Simulation summary

Within r2SCAN+rVV10, In5Mg3TlTe12 (C2) is found to have an energy of formation of -0.56 eV/atom.
Within r2SCAN, HfGe (P21/m) is found to have an energy of formation of -0.68 eV/atom.
Sn9O14 (P2/c) was studied in r2SCAN+rVV10, where its energy of formation equals -1.75 eV/atom.
CaBaNI (R3m) was studied in r2SCAN, where its energy of formation equals -1.28 eV/atom.
PtSi2 (Fm-3m) was studied in r2SCAN, where its energy of formation equals -0.43 eV/atom.
Within r2SCAN, Sr3As2O6 (R-3c) is found to have an energy of formation of -2.46 eV/atom.
BiPb2TlTe4 (P4/mmm) was studied in r2SCAN+rVV10, where its energy of formation equals -0.35 eV/atom.
Within r2SCAN, Zr11C8 (C2/m) is found to have an energy of formation of -0.80 eV/atom.
Within r2SCAN, Al2YLuO6 (Pmn21) is found to have an energy of formation of -3.62 eV/atom.
Within r2SCANh, Al8Bi22AgYO48 (P1) is found to have an energy of formation of -1.75 eV/atom.
Within HSE06, La2AlBN4 (I-4) is found to have an energy of formation of -1.01 eV/atom.
Cu2SrGeSe4 (P3121) was studied in r2SCAN, where its energy of formation equals -0.81 eV/atom.
V2Ca3H4Si2O8 (I-42d) was studied in r2SCAN, where its energy of formation equals -2.33 eV/atom.
Within r2SCAN+U+rVV10, RhCrCl6 (R3) is found to have an energy of formation of -1.14 eV/atom.
In experiments on SrF2 (Fm-3m), the formation enthalpy is -1214.6 kJ/mol (298 K). Within r2SCAN, PbCl2-type strontium difluoride is found to have an energy of formation of -4.21 eV/atom.
Within r2SCANh, WTa14PdAg16O48 (R-3) is found to have an energy of formation of -2.09 eV/atom.
Within r2SCAN+rVV10, Th2SrN3F (R-3m) is found to have an energy of formation of -2.30 eV/atom.
Within r2SCAN, Ti6Zr2N7 (Fm-3m) is found to have an energy of formation of -1.80 eV/atom.
Zr3GeO8 (I-42m) was studied in r2SCAN, where its energy of formation equals -3.27 eV/atom.
Ca3MoO6 (R-3) was studied in r2SCAN, where its energy of formation equals -2.94 eV/atom.
Within r2SCAN+rVV10, In3Te2 (P-3m1) (NM calculation) is found to have an energy of formation of -0.25 eV/atom.
HfTh2C2Se2 (I4/mmm) was studied in r2SCAN, where its energy of formation equals -1.22 eV/atom.
Within r2SCAN, Si15O8N14 (Cc) is found to have an energy of formation of -1.83 eV/atom.
InIrB2O6 (R-3) was studied in r2SCAN, where its energy of formation equals -1.93 eV/atom.
Within r2SCAN, rhenium tetraboride (ReB4) (P63/mmc) is found to have an energy of formation of -0.20 eV/atom.
Within r2SCAN, ThAc3O6 (Ia-3) is found to have an energy of formation of -3.62 eV/atom.
Experiment gives Ga2Se3 (phase not stated) a formation enthalpy of -405.85 kJ/mol, or -0.84127 eV/atom (298 K). β-digallium triselenide was studied in r2SCAN+rVV10, where its energy of formation equals -0.69 eV/atom.
Cu23BiAgAs7S32 (Cm) was studied in r2SCANh, where its energy of formation equals -0.30 eV/atom.
In the lab, MgFe2O4 (magnesioferrite, Fd-3m) shows a formation enthalpy of -1427 kJ/mol (298.15 K). Within r2SCAN, MgFe2O4 (P4122) is found to have an energy of formation of -2.08 eV/atom.
Mo8GeSi15 (P4mm) was studied in r2SCAN, where its energy of formation equals -0.44 eV/atom.
Nowotny–Juza lithium zinc phosphide was studied in r2SCAN+rVV10, where its energy of formation equals -0.64 eV/atom.
titanium(II) telluride (TiTe) (P-6m2) was studied in PBEsol, where its energy of formation equals -0.71 eV/atom.